Formula & Space group & System & Functional & Result \\
\hline
wurtzite CdS & P6$_3$mc & uniaxial strain ∥ [0001]: +1% & DFT (r2SCAN) & energy relative to the unstrained cell 0.512 meV/atom; uniaxial stress, positive in tension 0.654 GPa \\
TaPtSe$_3$Te & Cm & under biaxial strain of -2.4% in the (100) plane & rVV10 & energy relative to the unstrained cell 9.983 meV/atom; mean in-plane stress, positive in tension -2.852 GPa \\
Zn$_2$SSe & P$\bar{4}$m2 & under biaxial strain of +0.8% in the (001) plane & DFT-PBEsol & energy relative to the unstrained cell 0.698 meV/atom; mean in-plane stress, positive in tension 0.670 GPa \\
LuCuO$_2$ & R$\bar{3}$m & under biaxial strain of +1% in the (10$\bar{1}$0) plane & MS0 & energy relative to the unstrained cell 1.773 meV/atom; mean in-plane stress, positive in tension 2.741 GPa \\
AgAlO$_2$ & P6$_3$/mmc & +2% biaxial (0001) strain at constant perpendicular cell length & DFT-PBEsol & energy relative to the unstrained cell 9.481 meV/atom; mean in-plane stress, positive in tension 7.015 GPa \\
In2Al3As3P2 & R3m & -0.5% biaxial strain in the (0001) plane & DFT (r2SCAN) & energy relative to the unstrained cell 0.604 meV/atom; mean in-plane stress, positive in tension -0.813 GPa \\
Ga$_3$AlPAs$_3$ & Pmm2 & uniaxial strain ∥ [010]: +1.5%, transverse dimensions constant & PBEsol+D3 & energy relative to the unstrained cell 2.277 meV/atom; uniaxial stress, positive in tension 2.046 GPa \\
In4Se5S & Cm & -1.2% uniaxial strain along [010] & DFT (LDA) & energy relative to the unstrained cell 0.930 meV/atom; uniaxial stress, positive in tension -1.060 GPa \\
In$_3$AlP$_3$Sb & R3m & +3.38% shear, axes [0001] and [11$\bar{2}$0] & DFT-PBEsol & energy relative to the unstrained cell 2.319 meV/atom; shear stress 0.849 GPa \\
Y$_2$GeO$_5$ & Cmc2$_1$ & +2% biaxial (001) strain at constant perpendicular cell length & DFT-PBEsol & energy relative to the unstrained cell 8.003 meV/atom; mean in-plane stress, positive in tension 4.580 GPa \\
Cd$_3$Hg$_2$Se$_5$ & R3m & under biaxial strain of -0.5% in the (10$\bar{1}$0) plane & Stillinger-Weber (force field) & energy relative to the unstrained cell 0.427 meV/atom; mean in-plane stress, positive in tension -0.493 GPa \\
InAlPSb & R3m & uniaxial strain ∥ [1$\bar{1}$00]: -1.2% & DFT-PBEsol & energy relative to the unstrained cell 0.630 meV/atom; uniaxial stress, positive in tension -0.767 GPa \\
Ga2SeS & R3m & +2% biaxial strain in the (0001) plane & PET-OMAD-S+D3(BJ) (machine-learned potential) & energy relative to the unstrained cell 6.568 meV/atom; mean in-plane stress, positive in tension 2.368 GPa \\
α-TiAu & - & +2.25% shear, axes [110] and [001] & PET-OMat-S (machine-learned potential) & energy relative to the unstrained cell 2.371 meV/atom; shear stress 1.970 GPa \\
BN & F-43m & +1.2% uniaxial strain along [001] & DFT-PBEsol & energy relative to the unstrained cell 1.703 meV/atom; uniaxial stress, positive in tension 8.732 GPa \\
Y$_2$ScInN$_4$ & Cmmm & uniaxial strain ∥ [010]: -3% & rVV10 & energy relative to the unstrained cell 9.112 meV/atom; uniaxial stress, positive in tension -7.135 GPa \\